First-principles data

nickel (spins alternating (001) planes) was studied in PW91 (remark: doubtful), where its electronic density of states near the Fermi level (within about 0.4 eV) equals 2.107 states/eV per atom.
Pb3Si3C4Ge2 in P3m1 (on the lattice of Sn3Si3C4Ge2) was studied in LDA, where its electronic density of states near the Fermi level (within about 0.4 eV) equals 0.185 states/eV per atom.
rhenium sulfide selenide in P-6m2 (on the lattice of WSeS) was studied in LDA, where its electronic density of states near the Fermi level (within about 0.4 eV) equals 0.789 states/eV per atom and its largest atomic spin magnetic moment equals 0.001 μB.
Within r2SCAN+rVV10, NbW2MoS8 in P-6m2 (remark: doubtful) is found to have an electronic density of states near the Fermi level (within about 0.4 eV) of 0.181 states/eV per atom.
Within TPSS, RuIr3O8 in C2/m (+3% shear strain between [001] and [100]) is found to have an electronic density of states near the Fermi level (within about 0.4 eV) of 0.469 states/eV per atom.
Within PBE, MnFe2Pd4Ni5 in Pmm2 is found to have an electronic density of states near the Fermi level (within about 0.4 eV) of 0.762 states/eV per atom, a spin polarization near the Fermi level of -47.78 % and a largest atomic spin magnetic moment of 3.617 μB.
NaCl-type titanium monosulfide was studied in PBE, where its electronic density of states near the Fermi level (within about 0.4 eV) equals 0.953 states/eV per atom.
TaO4 in P4/mcc was studied in PBEsol, where its electronic density of states near the Fermi level (within about 0.4 eV) equals 0.220 states/eV per atom.
Within r2SCAN, MgRuSn4 in I4/mcm (-2.4% biaxial strain in the (001) plane) is found to have an electronic density of states near the Fermi level (within about 0.4 eV) of 0.198 states/eV per atom.
PtSn2 in P31m (on the lattice of PtBi2) was studied in r2SCAN, where its electronic density of states near the Fermi level (within about 0.4 eV) equals 0.552 states/eV per atom.
Within PBE, Ba3TaSn2O9 in P4/mmm is found to have an electronic density of states near the Fermi level (within about 0.4 eV) of 0.078 states/eV per atom.
Within r2SCAN, HfNbO4 in Pmn21 (on the lattice of HfTiO4) is found to have an electronic density of states near the Fermi level (within about 0.4 eV) of 0.386 states/eV per atom.
Within PBE+D3(BJ), VSnSe4 in P-3m1 (spins alternating (0001) planes) is found to have an electronic density of states near the Fermi level (within about 0.4 eV) of 0.501 states/eV per atom, a largest atomic spin magnetic moment of 1.342 μB and an energy difference E − EFM (reference initialized as FM) of 1.57 meV per V atom.
Within PBE, TaVN2 in P-6 (+2% biaxial strain in the (0001) plane) is found to have an electronic density of states near the Fermi level (within about 0.4 eV) of 0.244 states/eV per atom, an elastic strain energy of 16.36 meV atom⁻¹ and a direction-averaged in-plane stress σip (positive for tension) of 12.26 GPa.
HfW2TiO8 in Cmmm was studied in PBE, where its electronic density of states near the Fermi level (within about 0.4 eV) equals 0.419 states/eV per atom.
pyrite-type nickel disulfide in Pa-3 was studied in AM05, where its electronic density of states near the Fermi level (within about 0.4 eV) equals 0.743 states/eV per atom.
Within PBEsol, Li8VO6 in R-3 (remark: doubtful) is found to have an electronic density of states near the Fermi level (within about 0.4 eV) of 0.242 states/eV per atom and a spin polarization near the Fermi level of 99.92 %.
Zr2TaCo2Si3 in Cmc21 was studied in PBEsol, where its electronic density of states near the Fermi level (within about 0.4 eV) equals 0.645 states/eV per atom.
Within TPSS, HfMoTi2O8 in Cmmm is found to have an electronic density of states near the Fermi level (within about 0.4 eV) of 0.274 states/eV per atom, a spin polarization near the Fermi level of 70.73 % and a largest atomic spin magnetic moment of 1.366 μB.
Within r2SCAN, Zr3Al3C5 in P63/mmc is found to have an electronic density of states near the Fermi level (within about 0.4 eV) of 0.085 states/eV per atom.
VNb5N6 in P-6m2 (+2% biaxial strain in the (11-20) plane) was studied in PBE, where its electronic density of states near the Fermi level (within about 0.4 eV) equals 0.276 states/eV per atom, its elastic strain energy equals 15.59 meV atom⁻¹ and its direction-averaged in-plane stress σip (positive for tension) equals 11.96 GPa.
Co4Ge7Si in C2 (-1.5% uniaxial strain along [100]) was studied in RPBE, where its electronic density of states near the Fermi level (within about 0.4 eV) equals 0.419 states/eV per atom.
CoNi3Si8 in C2/m (+1.5% uniaxial strain along [010]) was studied in PBEsol, where its electronic density of states near the Fermi level (within about 0.4 eV) equals 0.196 states/eV per atom, its elastic strain energy equals 1.615 meV atom⁻¹ and its applied uniaxial stress (σ > 0 for tension) equals 2.894 GPa.
Within LAK, hexagonal iron telluride in P63/mmc (started as Pnma) is found to have an electronic density of states near the Fermi level (within about 0.4 eV) of 0.781 states/eV per atom, a spin polarization near the Fermi level of -40.27 % and a largest atomic spin magnetic moment of 2.421 μB. Measurements on FeTe (P4/nmm) find an ordered moment of 2 μB (for Fe, approximate, slightly off-stoichiometric).